According to GGA-PBEsol, a neutral Al vacancy (8-fold site) in Ru2CuAl3 (P4/nmm) (24-atom cell) has a density of states N(E) averaged over approximately E_F ± 0.4 eV of 0.390 states/eV per atom.
According to optB88-vdW, Hg4 Mg4 S1 Se1 Te6 (Cm, No. 8) (remark: doubtful: it includes the strain energy of another functional's geometry) has a mixing enthalpy with respect to P3m1 Mg₂Hg₂STe₃ and P3m1 Mg₂Hg₂SeTe₃ of -0.498 meV atom⁻¹.
According to GGA-PBEsol, As12 Ga14 Pb1 Sb3 (Cm, No. 8) has a lattice constant a of 7.172 Å, a unit-cell edge length b of 12.42 Å and a cell length c of 16.89 Å.
At the WC level, chlorine replacing oxygen (site 2 of 7) in Mg4 O7 Zn3 (Imm2, No. 44) (7.14% Cl-doped) shows a theoretical widest DOS gap near the Fermi level E_F of 1.416 eV and a theoretical HOMO-LUMO energy gap ΔE_HL of 0.000 eV.
According to HSE12s, a (010) slab of Fe6 Ni5 Pd1 (Cmmm, No. 65) (d_slab = 10.6 Å) (remark: doubtful: it includes the strain energy of another functional's geometry) has a surface energy γ of 1.40 J/m2.
At the GGA-PBEsol level, a (112̄0) slab of Cd1 Na2 S1 Te1 (P3m1, No. 156) (d_slab = 6.8 Å) shows an electron affinity χ of 3.12 eV.
At the PET-OMat-S (machine-learned potential) level, Co1 Rh2 Sn1 (I4/mmm, No. 139) shows an E_form of -0.18 eV per atom.
At the AM05 level, stannite Cu₂HgSnTe₄ shows a theoretical HOMO-LUMO energy gap ΔE_HL of 0.000 eV.
According to GGA-PBEsol, a (112̄0) slab of Al4 In1 N2 P3 (R3m, No. 160) (d_slab = 7.3 Å) has a surface energy γ of 0.72 J/m2.
According to mBEEF, gold replacing silicon in N2 O1 Si2 (Cmc2₁, No. 36) (1 out of 16) has a total spin magnetic moment of the cell of 1 Bohr magnetons and a maximum local spin moment of 0.277 Bohr magnetons.
At the GGA-PBEsol level, the (100) surface of Li2ZrO3 (Cmmm) (6.3 Å film) shows an E_vac − E_VBM of 4.37 eV.
At the GGA-PBEsol level, a (110) slab of Fe4 Hf5 Zn1 (P4/mmm, No. 123) (d_slab = 4.4 Å) shows a density of states N(E) averaged over approximately E_F ± 0.2 eV of 1.180 states/eV per atom.
According to PET-MAD-S 1.6 (machine-learned potential), a neutral phosphorus vacancy (site 1 of 3) in As3 Ga1 In5 P3 (Pm, No. 6) (24-atom simulation cell, with respect to the elemental phases) has a defect formation energy of 2.56 eV.
According to MACE-MPA-0 (machine-learned potential), Ga1 Ge2 Ir1 (Cmcm, No. 63) (remark: without LO-TO splitting) has an ω_max(Γ) of 219 cm⁻¹.
According to HSE06 hybrid DFT, a (101̄0) slab of Co2 Fe7 (P3̄m1, No. 164) (d_slab = 13.7 Å) has a density of states N(E) averaged over approximately E_F ± 0.2 eV of 0.250 states/eV per atom, a spin polarisation in the vicinity of the Fermi level of -40.84 % and a maximum local spin moment of 3.248 Bohr magnetons.
According to SevenNet-0 (machine-learned potential), a (112̄0) slab of Cu1 Ni1 Si1 Sr1 (R3m, No. 160) (d_slab = 10.1 Å) has a surface energy γ of 0.87 J/m2.